r2SCAN predicts that GdNi₂Al (P6₃/mmc) has a mass density of 7.46 g/cm³, a decomposition energy (negative if stable) of 4 meV per atom, an energy of cohesion of 4.75 eV per atom and an electronic density of states at the Fermi level N(EF) of 0.56 per eV per atom.